Computed values

Compound	Symmetry	Theory	Weight loss as sulfur in the first decomposition step [%]
cubic Sb2Si3S6	I-43m, no. 217	r²SCAN+rVV10	37.0
CsCuHfS3	Pnma	r2SCAN	4.5